First-principles data

| compound | space group | system | functional | remark | result |
|---|---|---|---|---|---|
| Au$_{2}$Sb(0001) | No. 194 | 4.3 Å thick film | PET-OMat-S (machine-learned potential) | - | surface energy 0.93 J/m² |
| NaLuSe$_{2}$ | No. 166 | - | LDA | - | calculated band gap 1.76 eV |
| La$_{2}$BiO$_{2}$ | No. 139 | Ag substitutional on Bi, 1/5 substitution | r²SCAN | - | substitution energy 1.42 eV |
| Heusler HfPd$_{2}$Sn(110) | - | 9.2 Å thick film | GGA-PBEsol | - | density of states within about 0.2 eV of the Fermi level 0.601 states/eV per atom |
| magnesium cyanamide | No. 194 | Au substitutional on Mg, 1/18 substitution | r²SCAN | - | substitution energy 6.38 eV |
| Pt$_{5}$AlSn | No. 123 | neutral vacancy on the Pt sublattice (11-fold site), 28 atoms per supercell | SG4 | - | density of states within about 0.4 eV of the Fermi level 0.513 states/eV per atom |
| ordered W$_{0.5}$Mo$_{0.5}$SeTe | No. 8 | 2D form, number of layers: 3 | r2SCAN-L | - | mean electron mass 0.56 electron masses |
| Zr$_{2}$Ni$_{2}$Au(101) | No. 127 | 10.4 Å thick film | r²SCAN | - | density of states within about 0.2 eV of the Fermi level 0.733 states/eV per atom |
| Ti$_{9}$Zn$_{3}$CN$_{2}$ | No. 164 | - | HSE | doubtful: it includes the strain energy of another functional's geometry | energy of formation -0.82 eV per atom |
| YAl | - | film, in (001) orientation,, around 11 Å in thickness | LDA | - | work function 3.63 eV |
| CaIn$_{5}$O$_{8}$ | No. 216 | Sn substitutional on In (4-fold site), 1/20 substitution | PET-MAD-S 1.6 (machine-learned potential) | - | substitution energy -0.28 eV |
| cubic barium fluoride(110) | - | 4.3 Å thick film | HSE | - | electron affinity 0.74 eV |
| Nb$_{3}$Mn$_{7}$FeIn | No. 156 | - | r²SCAN | - | density of states within about 0.4 eV of the Fermi level 1.177 states/eV per atom |
| KAuCdS$_{2}$ | No. 13 | P substitutional on S, 1/12 substitution | HISS | doubtful | calculated widest gap near the Fermi level 1.672 eV |
| Ti3SiC | Pnma | - | r²SCAN | - | energy of formation -0.91 eV per atom |
| Ti$_{5}$CN$_{4}$ | No. 139 | neutral vacancy on the N sublattice (site 2 of 2), 50 atoms per supercell | r²SCAN | - | density of states within about 0.4 eV of the Fermi level 0.381 states/eV per atom |
| IrPdSi | No. 216 | neutral vacancy on the Pd sublattice, 48 atoms per supercell | GGA-PBEsol | - | density of states within about 0.4 eV of the Fermi level 0.403 states/eV per atom |
| ordered Zr$_{2}$N$_{2}$Te$_{0.5}$Se$_{0.5}$ | No. 12 | - | r²SCAN | - | volume 16.1 Å³ per atom |
| LaRhNiAl$_{2}$ | No. 129 | - | MACE-MPA-0 (machine-learned potential) | - | elastic constant C44 28.13 GPa; Poisson's ratio (Hill average) 0.346; longitudinal speed of sound in a polycrystal 4.334 km/s; transverse speed of sound in a polycrystal 2.104 km/s; elastic Debye temperature 267.2 K |
| Ti$_{6}$CoSe$_{2}$ | No. 189 | - | r²SCAN | - | density of states within about 0.2 eV of the Fermi level 0.642 states/eV per atom |
| Hf$_{3}$NbN$_{4}$(11$\bar{2}$0) | No. 166 | 4.7 Å thick film | HISS | doubtful: it includes the strain energy of another functional's geometry | surface energy 2.98 J/m² |
| ScTe$_{3}$ | - | neutral vacancy on the Te sublattice (6-fold site) in a sheet, 32 atoms per supercell | r²SCAN | - | height between the outermost atoms 8.808 Å; mean outward shift of the defect site's first shell of neighbours -0.017 Å; largest shift of a host atom 0.153 Å |
| CaB$_{2}$C$_{2}$(100) | No. 140 | 8.0 Å thick film | revTPSS | doubtful: it includes the strain energy of another functional's geometry | surface energy 2.28 J/m² |
| Pt$_{2}$Al | No. 225 | Ir substitutional on Pt, 1/16 substitution | SCAN+rVV10 | doubtful: it includes the strain energy of another functional's geometry | substitution energy 1.21 eV |
| Y2TeS | R3m | P substituting for Te, 1 in 13 | GGA-PBEsol | doubtful: the average over energy may be far from the value at the Fermi level itself, and can even change the other way | density of states within about 0.4 eV of the Fermi level 0.237 states/eV per atom |
| Nb3Fe7CoAl | P3m1 | neutral Nb vacancy (next to 12 Fe and 4 Nb), 36-atom cell | PBEsol+DMFT | not the ground state | largest lasting moment of a d shell in the paramagnet 1.119 μB; largest instantaneous moment of a d shell 2.082 μB |
| CaIrO3-type sodium nickel fluoride | - | neutral vacancy on the F sublattice (site 2 of 2), 30 atoms per supercell | HSE | not the ground state | calculated widest gap near the Fermi level 2.397 eV; calculated gap between filled and empty levels 2.397 eV; net spin moment of the cell 11 μB; largest spin moment on one atom 1.788 μB |
| Zr$_{2}$AuAl$_{3}$ | No. 166 | neutral vacancy on the Al sublattice, 48 atoms per supercell | GGA-PBEsol | - | density of states within about 0.4 eV of the Fermi level 0.772 states/eV per atom |
| Ba$_{3}$LaSn$_{2}$O$_{9}$ | No. 164 | neutral La-on-Ba antisite (site 2 of 2), 30 atoms per supercell | r2SCAN+rVV10 | - | density of states within about 0.4 eV of the Fermi level 0.572 states/eV per atom |
| YSc$_{7}$N$_{8}$ | No. 225 | neutral Y-on-Sc antisite (site 1 of 2), 32 atoms per supercell | r²SCAN | - | mean outward shift of the defect site's first shell of neighbours 0.061 Å; largest shift of a host atom 0.069 Å |
| BaZrIr(100) | No. 129 | 9.3 Å thick film | vdW-DF3-opt1 | - | work function 2.88 eV |
| Sc5GeS4 | I4/m | (110) surface, 11.7 Å film | WC | doubtful: it includes the strain energy of another functional's geometry | surface energy 0.98 J/m² |